With MACE-MPA-0 (machine-learned potential), we obtain for S8 Sn3 Ti1 [R$\bar{3}$m, no. 166] (remark: without LO-TO splitting) a highest phonon wavenumber at q = 0 (without LO–TO splitting) of 320 1/cm.

Calculations on MgZn4S2Se3 [R3m] with PET-OMat-S (machine-learned potential) (remark: without LO-TO splitting) yield a highest phonon wavenumber at q = 0 (without LO–TO splitting) of 340 1/cm.

With MACE-MPA-0 (machine-learned potential), we obtain for Al5N4P [I-4m2] (remark: without LO-TO splitting) a highest phonon wavenumber at q = 0 (without LO–TO splitting) of 753 1/cm.

Calculations on Zn3PrBi2 [P-3m1] with MACE-MPA-0 (machine-learned potential) (remark: without LO-TO splitting) yield a highest phonon wavenumber at q = 0 (without LO–TO splitting) of 121 1/cm.